Calculated properties

- MgGa2TiO6 (R3): BEEF-vdW computed smallest direct gap 3.314 eV
- Ni2GeO6 (C2/m), on the lattice of Pd2GeO6: LDA computed smallest direct gap 0.959 eV
- CsInO2 (R-3m): HSE computed smallest direct gap 3.568 eV
- Na2CdSnS4 (I-4), strained +1.12% in shear between [110] and [001]: r²SCAN computed smallest direct gap 2.448 eV
- ZnSiN2 (I-42d), at 5 GPa: LDA computed smallest direct gap 3.386 eV
- SrThCl6 (R-3), strained +0.75% in shear between [11-20] and [0001]: RS-DDH (remark: doubtful: the k-points may have missed a band edge, or a crossing of bands) computed smallest direct gap 8.299 eV
- Ga2AlN2P (Imm2), under biaxial strain of +0.8% in the (001) plane: HSE computed smallest direct gap 1.243 eV
- InAl2GaBAs5 (Cm), +3% biaxial strain in the (001) plane: HSE computed smallest direct gap 1.252 eV, energy relative to the unstrained cell 15.99 meV/atom, mean in-plane stress, positive in tension 3.788 GPa
- CsC2O2 (C2/m), uniaxial strain ∥ [010]: +1.2%: MS1 (remark: doubtful: it relaxed to a cell whose proportions differ from the given one's by over 8%) computed smallest direct gap 3.449 eV
- NaCl-type BaO: r²SCAN computed smallest direct gap 2.371 eV; vs observed: smallest direct gap 3.98 eV (NaCl type, single crystal, 2 K, direct gap at X point)
- GaAlS2Se (Cm), under biaxial strain of -0.5% in the (100) plane: HSE computed smallest direct gap 3.100 eV, energy relative to the unstrained cell 0.317 meV/atom, mean in-plane stress, positive in tension -0.439 GPa
- Ba2AuBi (Fm-3m): HISS+SOC computed smallest direct gap 0.938 eV